Simulation summary

## aqueous Al(OH)2(H2O)-NHAl(OH)2(H2O), before any attack on the bond shown by the dash, its lowest tautomer has a proton moved
ωB97M-V/SMD//B3LYP-D4 results
Wiberg bond index (WBI) for the Al-N bond to the departing group: 0.43
partial charge on the central Al from IAO population analysis: 1.55 e
leaving-nitrogen IAO charge: -1.07 e
HOMO energy level (E_HOMO): -10.821 eV
E_LUMO (possibly a diffuse state): 0.446 eV

## transition state in the aqueous cleavage of the Al-N bond of Al(OH)2(H2O)-NHAl(OH)2(H2O) (a cluster model of AlN) by water (helped by NH3), 3 further explicit waters, etchant at 1 mol/L, hydrolysis; at this point: Al-N breaks and H transfer
ωB97M-V/SMD//B3LYP-D4 results
Wiberg bond index (WBI) for the Al-N bond to the departing group: 0.14
partial charge on the central Al from IAO population analysis: 1.48 e
leaving-nitrogen IAO charge: -1.07 e

## third transition state in the aqueous cleavage of the Al-N bond of Al(OH)2(H2O)-NHAl(OH)2(H2O) (a cluster model of AlN) by HF2⁻ with NH4⁺, 3 further explicit waters, etchant at 1 mol/L, its parts already together, a path on which the metal first binds the new group; at this point: Al-N breaks
ωB97M-V/SMD//B3LYP-D4 results
Wiberg bond index (WBI) for the Al-N bond to the departing group: 0.07
partial charge on the central Al from IAO population analysis: 1.53 e
leaving-nitrogen IAO charge: -1.10 e